{"compound": "tetragonal BaSr2CaPt", "space_group": "P4/mmm, tetragonal", "method": "r²SCAN", "width of the hyperbolic region [eV]": 0.00, "⟨ε2^inter⟩ (800–2500 nm)": 23}
{"compound": "orthorhombic Ca2Ir3Al9", "space_group": "Cmcm, orthorhombic", "method": "r²SCAN", "width of the hyperbolic region [eV]": 0.00, "⟨ε2^inter⟩ (800–2500 nm)": 30}
{"compound": "Zr2Ni2Si", "space_group": "C2/c", "method": "r²SCAN", "width of the hyperbolic region [eV]": 0.00, "⟨ε2^inter⟩ (800–2500 nm)": 45}
{"compound": "rhombohedral Sc2Ru3Zn", "space_group": "R-3m, rhombohedral", "method": "r²SCAN", "width of the hyperbolic region [eV]": 0.00, "⟨ε2^inter⟩ (800–2500 nm)": 53}
{"compound": "tetragonal Mg3PdPt2", "space_group": "P4/mmm, tetragonal", "method": "r²SCAN", "width of the hyperbolic region [eV]": 0.00, "⟨ε2^inter⟩ (800–2500 nm)": 22}
{"compound": "rhombohedral MgGe2", "space_group": "R-3m, rhombohedral", "method": "r²SCAN", "width of the hyperbolic region [eV]": 0.14, "⟨ε2^inter⟩ (800–2500 nm)": 5.2}
{"compound": "tetragonal YPd2In7", "space_group": "I4/mmm, tetragonal", "method": "r²SCAN", "width of the hyperbolic region [eV]": 0.00, "⟨ε2^inter⟩ (800–2500 nm)": 40}
{"compound": "orthorhombic SrAu3In3", "space_group": "Pmmn, orthorhombic", "method": "r²SCAN", "width of the hyperbolic region [eV]": 0.00, "⟨ε2^inter⟩ (800–2500 nm)": 48}
{"compound": "tetragonal Y5GaAl4", "space_group": "P4/mmm, tetragonal", "method": "r²SCAN", "width of the hyperbolic region [eV]": 0.00, "⟨ε2^inter⟩ (800–2500 nm)": 21}
{"compound": "tetragonal Ho5Ni2Bi", "space_group": "I4/mcm, tetragonal", "method": "r²SCAN", "width of the hyperbolic region [eV]": 0.00, "⟨ε2^inter⟩ (800–2500 nm)": 36}
{"compound": "tetragonal SrRuAs2", "space_group": "P4/nmm, tetragonal", "method": "r²SCAN", "width of the hyperbolic region [eV]": 1.07, "⟨ε2^inter⟩ (800–2500 nm)": 10}
{"compound": "tetragonal YPd2Sn2", "space_group": "I4/mmm, tetragonal", "method": "r²SCAN", "width of the hyperbolic region [eV]": 0.00, "⟨ε2^inter⟩ (800–2500 nm)": 21}
{"compound": "hexagonal Mg2NiAl3", "space_group": "P6_3/mmc, hexagonal", "method": "r²SCAN", "width of the hyperbolic region [eV]": 0.00, "⟨ε2^inter⟩ (800–2500 nm)": 45}
{"compound": "hexagonal ScFe3Si2", "space_group": "P6/mmm, hexagonal", "method": "r²SCAN", "width of the hyperbolic region [eV]": 0.00, "⟨ε2^inter⟩ (800–2500 nm)": 45}
{"compound": "orthorhombic ScNi2Al5", "space_group": "Immm, orthorhombic", "method": "r²SCAN", "width of the hyperbolic region [eV]": 0.00, "⟨ε2^inter⟩ (800–2500 nm)": 31}
{"compound": "hexagonal Ta4AuC2S", "space_group": "P-6m2, hexagonal", "method": "r²SCAN", "width of the hyperbolic region [eV]": 0.00, "⟨ε2^inter⟩ (800–2500 nm)": 51}
{"compound": "orthorhombic ScHf3Rh4", "space_group": "Pmmm, orthorhombic", "method": "r²SCAN", "width of the hyperbolic region [eV]": 0.00, "⟨ε2^inter⟩ (800–2500 nm)": 20}
{"compound": "tetragonal CaSc2Rh3", "space_group": "P4/mmm, tetragonal", "method": "r²SCAN", "width of the hyperbolic region [eV]": 0.00, "⟨ε2^inter⟩ (800–2500 nm)": 33}
{"compound": "hexagonal Mg3Rh2Cd3", "space_group": "P-62m, hexagonal", "method": "r²SCAN", "width of the hyperbolic region [eV]": 0.00, "⟨ε2^inter⟩ (800–2500 nm)": 34}
{"compound": "orthorhombic Mg2ZrPd2", "space_group": "Cmmm, orthorhombic", "method": "r²SCAN", "width of the hyperbolic region [eV]": 0.00, "⟨ε2^inter⟩ (800–2500 nm)": 30}
{"compound": "LaPd4Zn6", "space_group": "P-6m2", "method": "r²SCAN", "width of the hyperbolic region [eV]": 0.00, "⟨ε2^inter⟩ (800–2500 nm)": 69}
{"compound": "Tl3Se2S", "space_group": "Immm", "method": "r2SCAN+rVV10", "width of the hyperbolic region [eV]": 0.40, "⟨ε2^inter⟩ (800–2500 nm)": 6.1}
{"compound": "Rh4Pd2Sn2B", "space_group": "I4/mmm", "method": "r²SCAN", "width of the hyperbolic region [eV]": 0.00, "⟨ε2^inter⟩ (800–2500 nm)": 50}
{"compound": "tetragonal SrAu2Zn9", "space_group": "I4_1/amd, tetragonal", "method": "r²SCAN", "width of the hyperbolic region [eV]": 0.00, "⟨ε2^inter⟩ (800–2500 nm)": 53}